We ran HSE06 on a learned potential's paths on Al vacancy migration in ordered In₀.₇₅Al₀.₂₅Sb (P4̄3m) (ion charge: 3, path: the easiest) and found that its migration energy for hops restricted to the diffusing species' own sites is 2.52 eV.